Simulation summary

When triclinic C<sub>30</sub>H<sub>20</sub>Cd<sub>3</sub>N<sub>14</sub>S<sub>12</sub> (P-1, #2) is calculated with HSE06, the calculated band gap is 2.90 eV.

When rhombohedral Rb<sub>2</sub>Th(BO<sub>3</sub>)<sub>2</sub> (R-3m, #166) is calculated with r2SCAN, the hole mass (in the ab plane) is 2.0 m_e and the hole mass (along c) is 45 m_e.

When YAu2ZnGa (I-4m2) is calculated with r2SCAN, the interband ε2 (0.5 eV) is 90, the interband ε2 (0.75 eV) is 36, the interband ε2 (1 eV) is 19, the interband ε2 (1.25 eV) is 13, the interband ε2 (1.5 eV) is 13 and the interband ε2 (2 eV) is 11.

We ran r2SCAN on orthorhombic RbRa<sub>2</sub>BiO<sub>5</sub> (Immm, #71) and found that its electrons per atom (filled shells, O 2p) is 5.2 and its band centre from the valence band top (filled shells, O 2p) is -1.22 eV.

When orthorhombic BaAgIn<sub>4</sub> (Cmcm, #63) is calculated with r2SCAN, the electrons per atom (filled shells, In 5p) is 2.1 and the band centre from the Fermi level (filled shells, In 5p) is -2.68 eV.

We ran r2SCAN+rVV10 on rhombohedral zirconium monobromide (R-3m, #166) and found that its reflectance (450 nm) is 40 %, its reflectance (550 nm) is 35 %, its reflectance (633 nm) is 32 % and its reflectance (650 nm) is 32 %.

When monoclinic Ca<sub>2</sub>LaRhO<sub>6</sub> (P2<sub>1</sub>/c, #14) is calculated with r2SCAN, the mean Bader charge (Ca) is 1.59 e, the mean Bader charge (La) is 2.08 e, the mean Bader charge (Rh) is 1.86 e and the mean Bader charge (O) is -1.19 e.

We ran r2SCAN on Pd4PtBi2 (C2/m) and found that its volume is 18.2 Å³/atom.

When monoclinic Y<sub>3</sub>RuAg (C2/m, #12) is calculated with r2SCAN, the formation energy is -0.31 eV/atom.

We ran r2SCAN on tetragonal MgIr<sub>4</sub>B<sub>4</sub> (P4<sub>2</sub>/nmc, #137) and found that its volume is 11.5 Å³/atom.

When double perovskite Cs<sub>2</sub>NaErCl<sub>6</sub> is calculated with r2SCAN+rVV10, the highest NQR line (Cl) is 3.36 MHz.

We ran r2SCAN+rVV10 on rhombohedral CsRbAuBr (R3m, #160) and found that its field gradient Vzz (Cs) is -2.35 ×10²¹ V/m², its field gradient's asymmetry (Cs) is 0.00, its quadrupole coupling size (Cs) is 0.195 MHz, its highest NQR line (Cs) is 0.042 MHz, its field gradient Vzz (Rb) is 0.56 ×10²¹ V/m² and its field gradient's asymmetry (Rb) is 0.00.